Computed values

Formula; Symmetry; Case; Theory; Computed band gap [eV]
Ge₂SiN₄; I4̄2d; +1% [001] uniaxial strain; evGW0@PBEsol; 4.5
Ni₃Sb₂; Ibam; under biaxial strain of +2% in the (001) plane, other dimensions fixed; HISS; 0.0
phenacite-type Ge₃N₄; -; +3% biaxial strain parallel to (112̄0); HSE06; 3.3
Al₂InGa₅As₇Sb; Pm; +1% [001] uniaxial strain; GGA-PBEsol; 0.0